First-principles data

Calculations on Al2GaScN4 in Pm with PET-MAD-S 1.6 (machine-learned potential) yield a formation energy of -1.41 eV/atom.
With PBEsol, we obtain for Zn2SeS in P3m1 (P3m1-type order, 38% pairs of dissimilar atoms) a formation energy of -0.73 eV/atom.
Calculations on MoWSe4 in P-3m1 with PBE+D3(BJ) yield a formation energy of -0.62 eV/atom.
With PBEsol, we obtain for AlVO4 in P-421m a formation energy of -2.55 eV/atom.
Calculations on antiperovskite PtCr3N (ferromagnetically ordered) with PBEsol yield a formation energy of -0.43 eV/atom.
With PET-OMAD-S (machine-learned potential), we obtain for a free-standing 2D crystal of Sc4Se3Te3 a formation energy of -1.42 eV/atom.
With PBE+D3(BJ), we obtain for Al7CCl12 in R-3 (remark: doubtful: it includes the strain energy of another functional's geometry) a formation energy of -0.96 eV/atom.
Calculations on GaAuH4 in Cmmm with PBE+D3(BJ) yield a formation energy of 0.28 eV/atom.